Simulation summary

We ran DFT-r2SCAN on orthorhombic Ga1 H4 Na1 (Cmcm) and found that its energy required to liberate one H2 molecule is 0.19 eV per molecule and its weight fraction released as H2 in the first step is 2.08 %.
We ran DFT-r2SCAN on tetragonal H6 Sc2 Zr1 (I4/mmm) and found that its energy required to liberate one H2 molecule is 2.03 eV per molecule and its weight fraction released as H2 in the first step is 1.08 %.
When NaBH4 (P42/nmc) is calculated with DFT-r2SCAN, the energy required to liberate one H2 molecule is 0.96 eV per molecule and the weight fraction released as H2 in the first step is 5.77 %.
When cubic Fe1 H6 Mg2 (Fm-3m) is calculated with DFT-r2SCAN, the energy required to liberate one H2 molecule is 0.96 eV per molecule and the weight fraction released as H2 in the first step is 5.47 %.
When orthorhombic Ga1 H2 Na1 (Pnma) is calculated with DFT-r2SCAN, the energy required to liberate one H2 molecule is 0.29 eV per molecule and the weight fraction released as H2 in the first step is 1.33 %.